| Formula | Case | Functional | Remark | Defect concentration at which κ_latt(300 K) is 10% below its defect-free value [cm⁻³] | Defect concentration at which κ_latt(300 K) is 50% below its defect-free value [cm⁻³] |
|---|---|---|---|---|---|
| zincblende carborundum | magnesium replacing carbon, relaxed off-site Mg, interstitial–vacancy-like configuration, defect charge +4, excluding scattering by free electrons and holes | r²SCAN + T-matrix and Boltzmann transport | this method missed its lab check on dopants that give free carriers; the defect's scattering is probably a little low; may not be converged in the phonon mesh | 1.8e+18 | 4e+19 |